Calculated properties

a Se vacancy near the interface of amorphous Al2O3 on monolayer WSe2, 1.6 Å into the monolayer WSe2 from interface 1, at a site bonded to 3 W / TASK (remark: one site in one model; shallow levels aren't counted; includes a wider rearrangement of the stack) / most stable charge state for EF at the valence band maximum of monolayer WSe2 0.00 e / stable charge state with the Fermi level at the conduction band minimum of monolayer WSe2 -1 e